{"compound": "cubic Mn3CdB", "space_group": "#221", "method": "r2SCAN", "net magnetic moment [μB/atom]": 2.00}
{"compound": "delafossite CuInO2", "space_group": "R-3m", "method": "HSE06", "net magnetic moment [μB/atom]": 0.00}
{"compound": "tetragonal Rh2PdGa4", "space_group": "#123", "method": "BEEF-vdW", "net magnetic moment [μB/atom]": 0.00}
{"compound": "Ba2SrAs2", "space_group": "P21/c", "method": "r2SCAN+rVV10", "net magnetic moment [μB/atom]": 0.00}
{"compound": "tetragonal Be2Zn3Al5As5Te5", "space_group": "#81", "method": "r2SCAN", "net magnetic moment [μB/atom]": 0.00}
{"compound": "ZrNbSi2SbSe", "space_group": "P4/nmm", "method": "r2SCAN", "net magnetic moment [μB/atom]": 0.00}
{"compound": "BaSrPdTiO6", "space_group": "F-43m", "method": "r2SCAN+rVV10", "net magnetic moment [μB/atom]": 0.00}
{"compound": "monoclinic Hf2TiMoC4", "space_group": "#10", "method": "r2SCAN", "net magnetic moment [μB/atom]": 0.00}
{"compound": "hollandite BaRu6O12", "space_group": "#85", "method": "r2SCAN", "net magnetic moment [μB/atom]": 0.00}
{"compound": "monoclinic Cu3Cd2Al3Te6Se2", "space_group": "#3", "method": "r2SCAN", "net magnetic moment [μB/atom]": 0.00}
{"compound": "rhombohedral Hg3Bi4", "space_group": "#166", "method": "r2SCAN+D4", "net magnetic moment [μB/atom]": 0.00}
{"compound": "Na2AsSe2S", "space_group": "C2/m", "method": "r2SCAN+rVV10", "net magnetic moment [μB/atom]": 0.00}
{"compound": "orthorhombic La3ThO6I", "space_group": "#63", "method": "r2SCAN", "net magnetic moment [μB/atom]": 0.00}
{"compound": "monoclinic Nb32Ge15C", "space_group": "#8", "method": "r2SCAN", "net magnetic moment [μB/atom]": 0.00}
{"compound": "tetragonal Cs4RbLi4Te4", "space_group": "#139", "method": "r2SCAN+rVV10", "net magnetic moment [μB/atom]": 0.00}
{"compound": "trigonal PbCoMnF6", "space_group": "#149", "method": "HSE06", "remark": "the magnetic order is undecided", "net magnetic moment [μB/atom]": 0.00}
{"compound": "Zr5In4", "space_group": "I4/mmm", "method": "r2SCAN", "net magnetic moment [μB/atom]": 0.00}
{"compound": "BaAcSiO3N", "space_group": "Pnma", "method": "SCAN", "net magnetic moment [μB/atom]": 0.00}
{"compound": "cubic Hf7Nb2N9", "space_group": "#225", "method": "PBEsol", "net magnetic moment [μB/atom]": 0.00}
{"compound": "tetragonal CaC2", "space_group": "#139", "method": "r2SCAN", "net magnetic moment [μB/atom]": 0.00}
{"compound": "Zr3Nb2Ga3C", "space_group": "P63/mcm", "method": "r2SCAN", "net magnetic moment [μB/atom]": 0.00}
{"compound": "triclinic Ti4Sn14IrSbO40", "space_group": "#2", "method": "r2SCANh", "net magnetic moment [μB/atom]": 0.00}
{"compound": "ScTi8N11", "space_group": "P-1", "method": "r2SCAN", "net magnetic moment [μB/atom]": 0.00}
{"compound": "monoclinic Ta4Ir5Ga", "space_group": "#12", "method": "r2SCAN", "net magnetic moment [μB/atom]": 0.00}
{"compound": "rhombohedral RaCd30S31", "space_group": "#148", "method": "r2SCANh", "net magnetic moment [μB/atom]": 0.00}
{"compound": "cubic perovskite LaAlO3", "method": "HSE06", "net magnetic moment [μB/atom]": 0.00}
{"compound": "NaLiCaI4", "space_group": "Pnma", "method": "r2SCAN", "net magnetic moment [μB/atom]": 0.00}
{"compound": "orthorhombic KLiBa2B12Se2", "space_group": "#44", "method": "r2SCAN", "net magnetic moment [μB/atom]": 0.00}
{"compound": "orthorhombic Ba3Cu2O5", "space_group": "#71", "method": "r2SCAN", "net magnetic moment [μB/atom]": 0.00}
{"compound": "monoclinic Na2ZnNiO4", "space_group": "#13", "method": "r2SCANh", "net magnetic moment [μB/atom]": 0.00}
{"compound": "monoclinic Ca3B2P4", "space_group": "#15", "method": "r2SCAN", "net magnetic moment [μB/atom]": 0.00}
{"compound": "orthorhombic LiAl2O2N", "space_group": "#36", "method": "r2SCAN+rVV10", "net magnetic moment [μB/atom]": 0.00}